Computed values

| Compound | Case | Functional | Remark | Quadrupole coupling C_Q of ¹⁷O [MHz] |
|---|---|---|---|---|
| amorphous InGaZnO4 | O atom (bonded to 1 In, 1 Ga and 1 Zn; to 1 In, 1 Ga and 2 Zn without the defect; 1.72 Å from the defect) at interstitial H (charge +1; as a hydroxyl; nearest metals Zn at 2.2 Å, Zn at 2.4 Å, Zn at 2.7 Å, In at 2.7 Å and In at 2.9 Å) | LAK on r2SCAN geometries | such values missed their lab check; a learned potential made the glass | 2.79 |